{"compound": "tetragonal CuCrSbO6", "space_group": "No. 102", "method": "r2SCAN+U", "net magnetic moment μ [μ_B/atom]": 0.0}
{"compound": "Rb2Au3Sb4", "space_group": "C2/m", "method": "r2SCAN meta-GGA", "net magnetic moment μ [μ_B/atom]": 0.0}
{"compound": "monoclinic Sc8CoCu2", "space_group": "No. 12", "method": "r2SCAN meta-GGA", "net magnetic moment μ [μ_B/atom]": 0.1}
{"compound": "LiSbO3", "space_group": "R3c", "method": "HSE06 hybrid DFT", "net magnetic moment μ [μ_B/atom]": 0.0}
{"compound": "monoclinic TlV2Cl8", "space_group": "No. 12", "method": "r2SCAN meta-GGA", "remark": "the magnetic order is undecided", "net magnetic moment μ [μ_B/atom]": 0.3}
{"compound": "cubic Laves phase PrPt2", "method": "r2SCAN meta-GGA", "remark": "4f moments left out", "net magnetic moment μ [μ_B/atom]": 0.0}
{"compound": "ZrTa2C", "space_group": "Cmmm", "method": "r2SCAN meta-GGA", "net magnetic moment μ [μ_B/atom]": 0.0}
{"compound": "SrMo2O4(AsO4)2", "space_group": "P21/c", "method": "r2SCAN meta-GGA", "net magnetic moment μ [μ_B/atom]": 0.0}